Task: estimate the r²SCAN result for C6Mo2Si3Ti [#156].
Answer: mean density of states in a window of roughly ±0.4 eV centred on EF 0.308 states/eV per atom

Task: estimate the rSCAN result for Mo4Ta3 [#160] (remark: doubtful: it includes the strain energy of another functional's geometry).
Answer: formation energy from the elements -0.14 eV/atom

Task: estimate the GGA-PBEsol result for Au3InNi [#107] (under 10 GPa pressure).
Answer: mean density of states in a window of roughly ±0.2 eV centred on EF 0.476 states/eV per atom

Task: estimate the HSE result for CoCu3 [Cmmm] (remark: doubtful: it includes the strain energy of another functional's geometry).
Answer: formation energy from the elements 0.10 eV/atom